Simulation summary

| Crystal | Symmetry | System | Theory | Remark | Result | experimental value |
|---|---|---|---|---|---|---|
| Y2Ni2Ge | - | film with its surfaces parallel to the (100) planes, thickness t ≈ 8 Å (ordered-cell indices) | LDA | - | calculated bandgap energy 0.0 eV | - |
| ordered In0.5Ga0.5Se0.5Te0.5 | P3m1 | - | PBE+D3(BJ) | - | a 4.055 Å; length of lattice vector c 16.70 Å | - |
| cubic SnO2 (001) | Pa-3 | 7.7-Å-thick slab | SevenNet-0 (machine-learned potential) | - | γ_surf 1.3 J m-2 | - |
| Au4N3F3 (100) | C2 | 9.0-Å-thick slab | r²SCAN | doubtful: it includes the strain energy of another functional's geometry | γ_surf 0.7 J m-2 | - |
| rock-salt YSb (001) | - | 12.2-Å-thick slab | r2SCAN+rVV10 | doubtful: it includes the strain energy of another functional's geometry | γ_surf 0.7 J m-2 | - |
| SrGa2Se4 | Cccm | neutral Ga monovacancy, pure-element reservoirs, 28-atom supercell | PBEsol+D3 | doubtful: it includes the strain energy of another functional's geometry | E_form 4.1 eV | - |
| sphalerite ZnSe (110) | - | 15.9-Å-thick slab | PBE | - | ionization potential 5.6 eV | ionisation energy 6.82 eV ((110) face, photothreshold) |
| MgCd2O3 (11-20) | P3m1 | 7.0-Å-thick slab | PBE | - | γ_surf 0.7 J m-2 | - |
| GdPtBi | F-43m | neutral interstitial O, pure-element reservoirs, 24-atom supercell | PBE | - | E_form -1.7 eV | - |
| PdInSn | P3m1 | neutral Sn-on-In antisite defect, supercell size: 27 atoms | PBE | - | average DOS within approximately ±0.4 eV of the Fermi level 0.397 states/eV per atom | - |
| ordered Hf0.75Zr0.25Se1.25Te0.75 | Pm | P atom occupying a Se lattice site (site 2 of 5), 1/10 substitution | SevenNet-0+D3(BJ) (machine-learned potential) | - | substitution energy E_sub 1.4 eV | - |
| ordered W0.25Mo0.75S2 | Pmm2 | - | PBE+D3(BJ) | - | a 3.149 Å; lattice constant b 12.10 Å; length of lattice vector c 5.456 Å | - |
| NaNO2 | Imm2 | (010) surface, 13.5 Å film | PBEsol+D3(BJ) | - | ionization potential 6.3 eV | - |
| wolframite-type ZnWO4 (001) | - | 7.4-Å-thick slab | PET-MAD-S 1.6 (machine-learned potential) | - | γ_surf 1.2 J m-2 | - |
| HfB2 | P-3m1 | neutral interstitial N, supercell size: 54 atoms | PBE | - | average DOS within approximately ±0.4 eV of the Fermi level 0.120 states/eV per atom | - |
| ScAlO3 (11-20) | R-3 | 7.5-Å-thick slab | LDA | - | ionization potential 6.6 eV | - |
| MoO3-II | - | free-standing 2D crystal, 2 ML | rev-vdW-DF2 | - | ionization potential 8.7 eV | MoO3 (Pnma): ionisation energy 9.5 eV |
| trigonal Te (0001) | P3121 | 17.9-Å-thick slab | r²SCAN | doubtful: it includes the strain energy of another functional's geometry | γ_surf 0.4 J m-2 | - |
| Zr2Pt2GeSi | R3m | - | PBE | - | a 4.360 Å; length of lattice vector c 21.36 Å; D_calc 9.535 g/cm^3; average nearest-neighbor distance 2.649 Å; minimum distance between any two atoms 2.632 Å | - |
| MnAsO3 (11-20) | R3m | 10.9-Å-thick slab | PBEsol | - | work function φ 5.4 eV | - |
| PtPdSi2 | Pmc21 | neutral Pt monovacancy, biaxially strained by -2% in the (001) plane (ordered-cell indices), supercell of 32 atoms | LDA | - | average DOS within approximately ±0.4 eV of the Fermi level 0.247 states/eV per atom | - |
| 3R-NbS2 | - | - | PBE+D3(BJ) | - | heat of formation -1.2 eV atom⁻¹ | NbS2 (phase not stated): formation enthalpy -356 kJ/mol (298.15 K) |
| ordered Sn0.5Ge0.5S0.5Se0.5 (110) | Pmc21 | 11.7-Å-thick slab | PBE | doubtful: it includes the strain energy of another functional's geometry | γ_surf 0.3 J m-2 | - |
| ordered Cd0.5Zn0.5Te (010) | Cm | 11.1-Å-thick slab | PBEsol | - | conduction band minimum below the vacuum level 3.7 eV | - |
| CoNi2Si6 (11-20) | P-3m1 | 5.6-Å-thick slab | PET-OMat-S (machine-learned potential) | - | γ_surf 1.4 J m-2 | - |
| Hf4Co7Ge6 | Im-3m | Zr atom occupying a Hf lattice site, 25% Zr-doped | PBE | - | a 7.850 Å; average of the 12 shortest interatomic distances from the doping site 2.806 Å; relative change in volume per atom 0.409 % | - |
| BAlP2 (11-20) | R3m | 3.5-Å-thick slab | PBEsol | - | γ_surf 0.6 J m-2 | - |
| Zr2CSn MAX phase | - | Ga atom occupying a Sn lattice site, 25% Ga-doped | LDA | - | average DOS within approximately ±0.4 eV of the Fermi level 0.360 states/eV per atom | - |
| ordered In0.4Ga0.2Al0.4P (11-20) | R3m | 8.0-Å-thick slab | BLYP | - | ionization potential 5.2 eV | - |
| stannite Cu2CdSnS4 | I-42m | neutral Cd-on-S antisite, 32-atom cell, from the pure elements | r2SCAN+rVV10 | - | E_form 2.7 eV | - |
| GaSn | I-4m2 | Zn atom occupying a Sn lattice site, 1/16 substitution | r²SCAN | doubtful: it includes the strain energy of another functional's geometry | substitution energy E_sub 0.5 eV | - |
| HfO2 (100) | P42/nmc | 9.0-Å-thick slab | PBE | - | ionization potential 5.0 eV | - |